DFT results

With r2SCAN, we obtain for TaAl3 (I4/mmm) (D022 structure, under a constant hydrostatic pressure of 4 GPa, in tension along [001], other stresses relaxed, stress and strain counted from the hydrostatic state) a length of the most stretched Ta–Al bond at 0% tensile strain of 2.835 Å, a length of the most stretched Ta–Al bond at 1% tensile strain of 2.849 Å, a length of the most stretched Ta–Al bond at 2.5% tensile strain of 2.870 Å, a length of the most stretched Ta–Al bond at 5% tensile strain of 2.906 Å, a length of the most stretched Ta–Al bond at 7.5% tensile strain of 2.943 Å and a length of the most stretched Ta–Al bond at 10% tensile strain of 2.981 Å.